At the r2SCAN level, Pd$_{2}$Cu$_{8}$AgAu$_{13}$ (space group P4mm) shows an E$_{f}$ of -0.1 eV/atom.